Task: estimate the RPBE//rev-vdW-DF2 result for MoO2Br2 on Si/Mo(321) at an Si precoverage of 5.4 atoms/nm² (cell cross-section 1.11 nm^2) (remark: the same calculation in rev-vdW-DF2 missed its lab check on clean surfaces; it may split as it lands; an adsorbed state may be short-lived).
Answer: change in adsorption energy relative to the clean surface (positive = weaker binding) 2.46 eV

Task: estimate the optB88-vdW//rev-vdW-DF2 result for Al(CH3)3 adsorbed on Rh(111) precovered with 1.9 acac per nm² (1.57 nm² cell, acac: acetylacetonate) (remark: the same calculation in rev-vdW-DF2 missed its lab check on clean surfaces; an adsorbed state may be short-lived; the clean surface's cell may differ in width).
Answer: change in adsorption energy relative to the clean surface (positive = weaker binding) 0.26 eV

Q: What does r²SCAN+rVV10//rev-vdW-DF2 give for Ru(dmbd)(CO)3 adsorbed on Ru(10-15) precovered with 1.2 dmbd per nm² (1.69 nm² cell, dmbd: 2,3-dimethylbutadiene) (remark: the same calculation in rev-vdW-DF2 missed its lab check on clean surfaces; an adsorbed state may be short-lived; it may split as it lands)?
A: The change in adsorption energy relative to the clean surface (positive = weaker binding) is 0.84 eV.

Q: What does optB88-vdW//rev-vdW-DF2 give for SiH3SiH2SiH2 on Co/Si-terminated CoSi(100) in the presence of preadsorbed chlorine (8.5 × 10¹⁴ atoms/cm²) (cell cross-section 1.17 nm^2) (remark: the same calculation in rev-vdW-DF2 missed its lab check on clean surfaces; the surface itself rearranges; the layer rearranges into a higher form than its reference, and a lower one may exist; an adsorbate has partly split; an adsorbed state may be short-lived; the clean surface was searched harder than the layer)?
A: The change in adsorption energy relative to the clean surface (positive = weaker binding) is 3.46 eV.

Q: What does RPBE//rev-vdW-DF2 give for BH3 adsorbate on Ir(111) with a preadsorbed Me-amd density of 2.5 nm⁻² (1.61 nm² cell, Me-amd: N,N'-dimethylacetamidinate) (remark: the same calculation in rev-vdW-DF2 missed its lab check on clean surfaces; the clean surface's cell may differ in width)?
A: The change in adsorption energy relative to the clean surface (positive = weaker binding) is 0.12 eV.

Q: What does r²SCAN+rVV10//rev-vdW-DF2 give for Al(CH3CH(CH2)CH3)3 adsorbed on Al/Ni-terminated NiAl(110) precovered with 6.1 Cl per nm² (cell cross-section 1.64 nm^2) (remark: the same calculation in rev-vdW-DF2 missed its lab check on clean surfaces; the layer rearranges into a higher form than its reference, and a lower one may exist; an adsorbed state may be short-lived; it may split as it lands; the search may have missed a lower arrangement of the layer; it binds differently on the clean surface)?
A: The change in adsorption energy relative to the clean surface (positive = weaker binding) is 0.38 eV.

Q: What does rev-vdW-DF2 give for Ni(CH2CHCH2)Cp adsorbed on Ni/Si-terminated NiSi(111) precovered with 1.9 (Cp) per nm² (1.54 nm² cell) (remark: this method missed its lab check on clean surfaces; the clean surface's cell may differ in width)?
A: The change in adsorption energy relative to the clean surface (positive = weaker binding) is -0.05 eV.

Task: estimate the RPBE//rev-vdW-DF2 result for SiH3SiH2 adsorbed on the Si-terminated CoSi2(111) surface pre-covered by 9.0 Cl nm⁻² (cell cross-section 1.12 nm^2) (remark: the same calculation in rev-vdW-DF2 missed its lab check on clean surfaces; the layer rearranges into a higher form than its reference, and a lower one may exist; an adsorbed state may be short-lived; a bond is so stretched that an adsorbate may be little more than its pieces; may include a further rebuilding of the surface; the clean surface was searched harder than the layer).
Answer: change in adsorption energy relative to the clean surface (positive = weaker binding) 2.91 eV

Q: What does r²SCAN+rVV10//rev-vdW-DF2 give for WBr5* on Si-terminated tetragonal WSi2(112) with Br* preadsorbed at 5.6 nm⁻² (cell cross-section 1.24 nm^2) (remark: the same calculation in rev-vdW-DF2 missed its lab check on clean surfaces; the surface itself rearranges; the layer rearranges into a higher form than its reference, and a lower one may exist; the layer has a lower arrangement that the search missed; it binds differently on the clean surface)?
A: The change in adsorption energy relative to the clean surface (positive = weaker binding) is 3.05 eV.

Task: estimate the optB88-vdW//rev-vdW-DF2 result for atomic Si adsorbed on Si-terminated C54-TiSi2(111) precovered with 8.8 Si per nm² (cell cross-section 1.82 nm^2) (remark: the same calculation in rev-vdW-DF2 missed its lab check on clean surfaces; the surface itself rearranges; the search may have missed a lower arrangement of the layer; the clean surface's cell may differ in width).
Answer: change in adsorption energy relative to the clean surface (positive = weaker binding) -0.13 eV